compound & space group & case & functional & remark & segregation energy per Ca atom from the bulk to the relaxed fracture surface (negative for an embrittler) [eV] & relative change in relaxed work of separation with respect to the pure crystal [%] \\
\hline
Al & Fm-3m & cleavage through a sheet of Ca on Al sites in the (111) plane, 3.63 Ca per nm² or 1 per 4 primitive cells of the plane, neutral cell, cut between atomic planes 2.30 Å apart & DFT (r2SCAN) & this method missed its lab check & -1.27 & -39.1 \\